compound, space group, functional, result
AuPdZr2, "Pmc21, no. 26", r2SCAN meta-GGA, average QTAIM atomic volume of Zr 14.9 Å^3; average QTAIM atomic volume of Pd 23.4 Å^3; average QTAIM atomic volume of Au 25.7 Å^3
La6MgCo2, Immm, r2SCAN meta-GGA, average QTAIM atomic volume of La 31.2 Å^3; average QTAIM atomic volume of Mg 28.2 Å^3; average QTAIM atomic volume of Co 24.9 Å^3